First-principles data

[PBEsol] LuZn4 in I4/mmm: density of states within about 0.2 eV of the Fermi level = 0.256 states/eV per atom, shear modulus (Hill average) = 32.38 GPa, Young's modulus (Hill average) = 86.17 GPa, Poisson's ratio (Hill average) = 0.330, longitudinal speed of sound in a polycrystal = 3.786 km/s, transverse speed of sound in a polycrystal = 1.905 km/s
[r2SCAN] CoPt₁₂Ni₃ in P4/mmm (remark: doubtful: it includes the strain energy of another functional's geometry): energy of formation = -0.10 eV/atom
[vdW-DF-cx] CaGeTe₂ in P4/mmm (remark: doubtful): theoretical band gap = 0.74 eV
[PBEsol] MnPd₂Li in Fm-3m, on the lattice of MnPd2Ga: density of states within about 0.2 eV of the Fermi level = 0.290 states/eV per atom, mean Fermi velocity = 6.738 10⁵ m/s, spin polarisation near the Fermi level = -6.13 %, largest spin moment on one atom = 3.772 μB